| Compound | Symmetry | System | Functional | Remark | Core-level P 2p binding-energy shift (relative to the perfect crystal) [eV] |
|---|---|---|---|---|---|
| zinc-blende InP | F-43m | Hf on In's site, charge +1, atom: P with 1 Hf at 2.50 Å and 3 In at 2.60 to 2.61 Å, 2.5 Å from the defect | PBEsol ΔSCF on r2SCAN geometries | such values missed their lab check, which had only other elements; one k-point can split like atoms by about 0.3 eV | 0.19 |